Calculated properties

crystal; case; functional; remark; result
slab model of the monoclinic ZrO2 (100) surface (P21/c, free-standing, 6 cation layers); surface loading of 3 H2O for every 28 Å² of each face; r2SCAN+rVV10; "the same calculation in HSE06 missed its lab check; some molecules are loosely bound and turn easily; sensitive to the arrangement of H; the k-mesh can miss a band edge"; mean bulk-based ionization potential (IP) of the top and bottom surfaces 6.54 eV
freestanding (101)-oriented Hf0.5Zr0.5O2 thin film 8 cation layers thick, cut from the ferroelectric orthorhombic Pca2_1 phase; polar axis: c, ordering: alternate Hf and Zr planes, cell area: 37 Å², adsorbed per face: 2 H2O/cell, positive-to-negative face transfer: 1 H⁺/cell; one-shot HSE06 on r2SCAN+rVV10 orbitals and geometries; "not checked against measurements; sensitive to the arrangement of H; the k-mesh can miss a band edge"; "ionization energy at the positive polar face 7.45 eV; ionisation energy at the polarisation's negative face 6.18 eV; electron affinity χ of the positively poled surface 1.92 eV; E_vac − E_CBM at the negative polar face 0.65 eV; theoretical VBM–CBM gap (counting any surface states) 5.53 eV"